DFT results

Calculations on a Ga atom (bonded to 4 O; 3.09 Å from the defect) at an O vacancy (charge +2; the missing O was bonded to 3 In; nearest metals In at 2.5 Å, In at 2.6 Å, In at 2.9 Å, Ga at 3.1 Å and In at 3.2 Å) in amorphous In-Ga oxide (In:Ga = 3:1) with HSE06 on r²SCAN geometries (remark: such values missed their lab check; a learned potential made the glass; includes a lasting rearrangement of the glass) yield a ⁷¹Ga quadrupole coupling constant (C_Q) of 26.2 MHz. Calculations on an AbC-AbC-stacked parallel GeI₂ bilayer (sites lettered from the bottom, anions in capitals) with optB86b-vdW (remark: not checked against measurements) yield a VBM relative to the vacuum level above of -5.911 eV and a vacuum-aligned CBM (top-side vacuum reference) of -3.859 eV. Calculations on dissolved Y in RuSi (Pm-3m) (rich limits set by the pure elements or spontaneous vacancies, ignoring other compounds) with optB86b-vdW on r²SCAN geometries (remark: the same calculation in r2SCAN missed its lab check) yield an equilibrium activation energy Q for diffusion via Si vacancies in the Ru-rich limit, measured from its lowest-energy site of 2.39 eV and a Q (V_Si mechanism, equilibrium, Si-rich, from the most stable site) of 2.99 eV. Calculations on manganese substituting for Si at the Σ3 (112)[11̄0] symmetric tilt grain boundary in fluorite CoSi₂ (2.89 solute atoms per nm²) with r²SCAN yield a nearest-neighbor Mn-Co distance (shortest) of 2.42 Å, a nearest-neighbor Mn-Si distance (shortest) of 2.42 Å, a manganese solute charge by Bader partitioning of 0.64 e, an expansion normal to the boundary relative to the clean boundary of -0.01 Å and a moment on the Mn solute atom of 3.20 μ_B. With r²SCAN ΔSCF on r²SCAN+rVV10 geometries, we obtain for a Si atom (in Cl4Si2; bonded to 3 Cl and Si) of the adsorbed product of the step N-Si(SiCl3)Cl2* + H → N-Si(SiCl3)Cl* + HCl (earlier: Si2Cl6 binds at N-H and loses Cl as HCl; SiCl3 = trichlorosilyl) on β-Si₃N₄(0001) slab terminated by 6.0 NH₂ and 6.0 NH per square nanometer of surface (coverage 0.67 per nm²) (remark: its lab check passed, but had no case like this; the product may have lower forms) a Si 2p3/2 BE (vs. E_vac of the adsorbate-free surface, one-point calibration to experiment) of 107.04 eV, a ΔBE(Si 2p3/2) vs. the substrate peak of 2.37 eV, an initial-state component of the Si 2p3/2 binding energy shift with respect to the substrate line of 2.53 eV and a screening component of the substrate-referenced silicon 2p3/2 binding-energy shift of -0.16 eV. Calculations on a Ptᵢ center in hexagonal niobium diboride (NbB₂) (P6/mmm, No. 191) with optB86b-vdW on r²SCAN geometries (remark: not checked against measurements; it pushes an atom of B off its site) yield a dissolution energy of Pt, referenced to bulk Pt of 6.62 eV. Calculations on the reaction Al(CH3CH(CH2)CH3)I* → AlI* + CH3CH(CH2)CH3* on Al/Cu-terminated η2-CuAl(001) (axes b < c < a) with harmonic transition-state theory on RPBE//rev-vdW-DF2 yield a log10 kf(200 °C) in s⁻¹ of 4.9, a log10 kf(300 °C) in s⁻¹ of 6.2, a log10 kf(400 °C) in s⁻¹ of 7.1 and a 300 °C reverse rate constant per site at unit coverages, log10(k/s⁻¹) of 6.0. Calculations on P/N co-substituted anatase TiO₂ with 1 P on the Ti sublattice and 1 N on the O sublattice per 16 f.u. (lowest arrangement found, stress-free) with DFT-LDA (remark: the same calculation in r2SCAN+rVV10 missed its lab check; the rutile cell is partly reconstructed; the rutile cell can't hold a distortion that may lower it; these methods wrongly put other TiO2 phases below rutile) yield a total energy with respect to the rutile phase of -46.5 meV per formula unit. Calculations on the reaction AlH(N(CH3)2)* → AlH* + N(CH3)2* on Al-terminated Ni2Al3(10-11) with optB88-vdW//rev-vdW-DF2 (remark: the same calculation in rev-vdW-DF2 missed its lab check) yield an energy barrier for the surface reaction from the adsorbed initial state of 0.66 eV. With GGA-PBEsol, we obtain for perovskite-type CaTiO₃ containing 4 K on Ca sites and 4 Nb on Ti sites per 8 formula units (one quasi-random cell, stress-free, space group P1, pseudocubic axes a ≤ b ≤ c) (remark: not checked against measurements; the perovskite cell's tilts and polarity may come from its cation order) a greatest deviation of any interaxial angle from 90° of 0.1 degrees. Calculations on antipolar orthorhombic (Pbca) ZrO2 with Er on 6.25% of the cation sites and compensating vacancies on 1.56% of the O sites (clamped to the polar phase's (001) plane at +2% biaxial strain, in its own lowest orientation, one quasi-random Zr30Er2O63 cell) with r²SCAN+rVV10 yield a mean Bader net atomic charge on erbium of 2.20 e, a mean Bader net atomic charge on zirconium of 2.69 e and a mean Bader net atomic charge on oxygen of -1.35 e. With DD-PBE0 on HSE06 geometries, we obtain for Ti_Al-Si_Al in aluminium nitride (AlN) (charge 0, spin 1, about C1 symmetry, nucleus: Al with 4 N at 1.83 to 1.97 Å, 3.14 Å from the atom with the most spin) (remark: the isotropic part lacks core polarization) an isotropic ²⁷Al HFCC of 7.49 MHz and a ²⁷Al anisotropic hyperfine constant b (A∥ = a + 2b) of 0.66 MHz. With HSE, we obtain for N3≡Ga• + CH₃ near the polar-face Si₃N₄/GaN interface (0.6 Å into the GaN from interface 1, the Ga face, (0001), of GaN against Si3N4) (remark: one site in one model; shallow levels aren't counted; a lower structure may be missing; the carrier is trapped on other atoms nearby; its depth differs with its charge) a charge state with minimum formation energy at the GaN VBM of 1 e and a lowest-energy charge state with the Fermi level at the GaN CBM of 0.00 e. Calculations on cubic cadmium(II) telluride (CdTe) (F4̄3m, No. 216) (in shear on (111) along [-1-12], other stresses relaxed) with r²SCAN yield a strain along the plane normal under 1.4% shear of 0.0 %, a strain along the plane normal under 3.5% shear of 0.0 %, a strain along the plane normal under 7% shear of 0.0 %, a strain along the plane normal under 10.5% shear of 0.1 %, a strain along the plane normal under 14% shear of 0.3 % and a strain along the plane normal under 17.5% shear of 0.5 %. Calculations on HCHO adspecies on the Al termination of NiAl(100) with RPBE//rev-vdW-DF2 (remark: the same calculation in rev-vdW-DF2 missed its lab check on binding energies) yield a harmonic free energy of adsorption at 10 Pa and 200 °C of -0.72 eV, a harmonic free energy of adsorption at 10 Pa and 300 °C of -0.46 eV and a harmonic free energy of adsorption at 10 Pa and 400 °C of -0.20 eV. Calculations on the ligand transfer F* + AlCl3 → Cl* + AlFCl2, which hands Cl to a top Ga atom (originally bonded to 5 F) on GaF3(01-12) at its fivefold site (2.01 nm² cell) with r²SCAN+rVV10 (remark: not checked against measurements; the ligand ends on another atom) yield a ΔE_rxn (separated reactants → separated products) of -0.44 eV. With HSE, we obtain for an O vacancy near the interface of Al2O3 on In-terminated InP(001) (0.1 Å into the amorphous Al2O3 from interface 1, the upper cation-terminated (001) face of InP against Al2O3, at a site bonded to 1 Al + 2 In) (remark: one site in one model; includes a wider rearrangement of the stack; a charge may be bound only by the small cell; this method missed its lab check) a disproportionation energy U_eff for 2 D^q → D^(q+1) + D^(q−1), q = -1 of 0.35 eV. Calculations on a Va_Zr center in zircon-type ZrSiO₄ (charge -1, spin 1/2, about C1 symmetry, nucleus: Zr with 8 O at 2.11 to 2.29 Å, 4.22 Å from the atom with the most spin) with DD-PBE0 on HSE06 geometries (remark: this charge is never the stable one; the state is in doubt; the isotropic part lacks core polarization) yield a ⁹¹Zr dipolar hyperfine term T (A∥ = a_iso + 2T) of -0.13 MHz. With r²SCAN+rVV10, we obtain for the band of the O-H stretch of weakly hydrogen-bonded OH bonded to Al and Si (one mode per cell) at the reacting site before the step Al-O-H* + HfCl4 → Al-O-HfCl3* + HCl (earlier: AlMe3 monomer binds at O-H and loses Me as CH4, then H2O replaces the grafted group's Me with OH, releasing CH4 (twice)) on α-cristobalite SiO₂(101) surface with 4.9 single silanol groups per nm² (1.6 nm² cell) (remark: such values missed their lab check in r2SCAN+rVV10) a ν̃_harm of 3592 cm-1 and a harmonic wavenumber ν̃ of the deuterated analogue (D instead of H) of 2615 cm-1. Calculations on Oᵢ-Zr_Ga in beta-gallium sesquioxide (C2/m, No. 12) (in its lowest form at each charge) with HSE (remark: not checked against measurements) yield a Fermi level above EV at which the stable charge state changes between +1 and -1, for a hydrostatic volume change of -1.5% of 2.456 eV, a Fermi level above EV at which the stable charge state changes between +1 and -1, for a hydrostatic volume change of +1.5% of 2.396 eV, a thermodynamic transition level ε(+1/-1) relative to the valence band maximum under -2% biaxial strain in the (001) plane of 2.507 eV, a thermodynamic transition level ε(+1/-1) relative to the valence band maximum under +2% biaxial strain in the (001) plane of 2.230 eV, an ε(+1/-1) − E_VBM under [100] uniaxial stress at -1% strain of 2.439 eV and an ε(+1/-1) − E_VBM under [100] uniaxial stress at +1% strain of 2.408 eV. With B3LYP-D4/C-PCM, we obtain for the third transition state (TS3) in the aqueous cleavage of the Si-Sn bond of SiH₂(OH)-SnH₃, a cluster model of SiGeSn, by F⁻ (3 further explicit waters, etchant at 1 mol/L, associative path; at this point: H transfer) a distance between the central Si and the leaving Sn of 4.307 Å and an absolute value of the imaginary frequency of 1210 cm-1. Calculations on a Pb_Ge center in triclinic ordered GeSe₀.₇₅S₀.₂₅ (P1̄, No. 2) (an ordered alloy, on the 2i site with 1 S + 2 Se neighbours at a mean 2.53 Å, in the growth that favours it most, with chemical potentials relative to the elements of -0.92 eV for Pb and 0 eV for Ge) with r²SCAN+rVV10 with HSE06 band edges (remark: not checked against measurements) yield a defect formation energy of the 0 charge state for EF at the valence band edge of 0.16 eV and a formation energy with the Fermi level at midgap of 0.16 eV. Calculations on a dangling bond on Si back-bonded to one Ge, one O and one Si near the interface between SiO₂ and Si₀.₅Ge₀.₅(001) strained to the Si lattice (0.7 Å into the Si0.5Ge0.5 from interface 2, total charge 0, reaction: Si-H + HF → Si-F + H2) with HSE06 + transition-state theory with a kT/h prefactor (remark: one path at one site in one model; not checked against measurements) yield a log10 of the forward rate constant (s⁻¹) from the ZPE-corrected barrier at 125 °C of -2.3 and a log10 of the forward rate constant (s⁻¹) from the ZPE-corrected barrier at 400 °C of 4.1. Calculations on the etch step Br2(g) → Br (held as an anion, near the surface but with no covalent bond to it) + Br (on a further Si and its neighbour Si), with the surface's Si-Si parted (the first reaction of Br2 near the Si-Si dimer bond of (*Si)2(*SiH)SiBr) on Si(100)-(2×1), with one H on each dimer atom (1.18 nm² cell) with HSE06-D3(BJ)//r²SCAN+rVV10 (remark: r2SCAN+rVV10 missed its lab check on barriers; another bond may react more easily) yield a ΔE‡ relative to the adsorbed reactants of 0.47 eV, an energy of the transition state with respect to the infinitely separated reactants of 0.03 eV, a ΔE‡_rev of 0.12 eV and an overall activation barrier ΔE‡ (largest uphill difference between any state and a subsequent one) of 0.47 eV.